DFT results

TiTa₂Co₂CuInSn₂ in No. 44, (021)-oriented surface, no spin by r²SCAN (remark: may be polar) -> surface energy 2.15 J/m²
Cs₅RbPtTe₂ in No. 38, (031)-oriented surface by r2SCAN+rVV10 -> surface energy 0.29 J/m²
CuAl₂TaN₄ in No. 164, (01-16)-oriented surface by r²SCAN -> surface energy 2.05 J/m²
Cu₂CdSiTeSe₃ in No. 8, (001)-oriented surface by r²SCAN (remark: may be polar) -> surface energy 0.68 J/m²
Ca₂Cu₂Zn in No. 71, (310)-oriented surface by GGA-PBEsol -> surface energy 0.82 J/m²
VPtB₃ in No. 63, (010)-oriented surface by GGA-PBEsol -> surface energy 1.45 J/m²
Na₆SeS₅ in No. 157, (10-11)-oriented surface by r2SCAN+rVV10 -> surface energy 0.44 J/m²
GdInO₃ in No. 185, (10-10)-oriented surface by r²SCAN -> surface energy 1.18 J/m²
Sc₂InS₄ in No. 227, (111)-oriented surface by r²SCAN -> surface energy 0.45 J/m²
KTiO(OH)3 in R3, (02-21) surface by r²SCAN -> surface energy 0.31 J/m²
MgVRuIr in No. 216, (110)-oriented surface by r²SCAN -> surface energy 2.48 J/m²
Li₄MoO₅ in No. 2, (21-1)-oriented surface by r²SCAN -> surface energy 0.67 J/m²
BaAcCu₄ in No. 12, (311)-oriented surface by r²SCAN -> surface energy 0.72 J/m²
Cu₅MnSe₄ in No. 74, (101)-oriented surface by r²SCAN (remark: perhaps lowered by a distortion) -> surface energy 0.38 J/m²
ScNi4Si in Cmmm, (010) surface, no spin by GGA-PBEsol -> surface energy 2.23 J/m²
Sr₄ThO₂(O₂)₄ in No. 87, (101)-oriented surface by r²SCAN -> surface energy 0.61 J/m²